Calculated properties

Compound; Space group; Theory; Remark; Energy of mixing ΔE_mix (reference states: Cr3NAs and Cr3NP, both in space group I4/mcm) [meV atom⁻¹]
Cr6N2AsP; I-42m; HSE12; doubtful; -5.978